* one Cl atom replacing one O atom in amorphous In-Zn oxide (In:Zn atomic ratio 1:2), O site, defect-free cell: d(O–Zn) = 2.02, 2.22 Å, d(O–In) = 2.09, 2.13 Å: HSE06 (relaxed in HSE06) (remark: a learned potential made the glass; not checked against measurements; one site in one model; may include the glass's own relaxation; the ion has left its site, so it's more like an interstitial near a neutral vacancy) (+/-) defect level below the bottom of the conduction band -0.16 eV